Simulation summary

## ZrTiSe2S2 in P2/m
rev-vdW-DF2 results
near-Fermi-level density of states (DOS, window half-width ≈ 0.2 eV): 0.133 states/eV per atom

## RhNiCu3Al5 in P4mm
TM results
near-Fermi-level density of states (DOS, window half-width ≈ 0.2 eV): 0.318 states/eV per atom